{"compound": "LuPdGa", "space_group": "P-62m, hexagonal", "method": "r2SCAN meta-GGA", "mass per unit volume [g/cm3]": 10.44, "cohesive energy [eV/atom]": 4.66, "density of states at the Fermi energy [per eV per atom]": 0.682}